Computed values

We ran DFT-PBEsol on CaGeMg (P63mc) and found that its shear modulus (Hill average) is 36.90 GPa, its Young's modulus (Hill average) is 87.07 GPa, its elastic constant C11 is 105.8 GPa, its elastic constant C12 is 35.01 GPa, its elastic constant C13 is 21.68 GPa and its elastic constant C33 is 59.84 GPa.